First-principles data

Compound; Symmetry; System; Functional; Remark; Substitution energy [eV]
ScNi2Ag intermetallic; P4/mmm; Hf incorporated on the Sc sublattice, substitution level 1/8; r2SCAN+SOC; doubtful: it includes the strain energy of another functional's geometry; 0.5
Ag4Zn2Al; Cmmm; In substituting for Al, 1 in 4; r2SCAN+SOC; -; 0.3
Pd2Au5Zn intermetallic; Pbam; Ga incorporated on the Au sublattice (site 3 of 3), substitution level 1/20; GGA-PBEsol; -; -1.0
hafnium niobium nitride (HfNbN2); P-6m2; Bi incorporated on the Nb sublattice (site 1 of 2), substitution level 1/12; r2SCAN+SOC; doubtful: it includes the strain energy of another functional's geometry; 7.0